- Pt4Sn [I4/m, no. 87]: HSE06 (remark: doubtful: it includes the strain energy of another functional's geometry) E_form -0.3 eV/atom